r2SCAN+D3(BJ) run on In3Rh7 in No. 2, neutral Rh monovacancy (site 4 of 4), 30 atoms per supercell finished: density of electronic states g(E) within roughly 0.4 eV on either side of the Fermi level = 1.007 states/eV per atom